Calculated properties

formula; symmetry; theory; theoretical bandgap [eV]
InGa2BP4; P-4m2; N12-SX; 1.33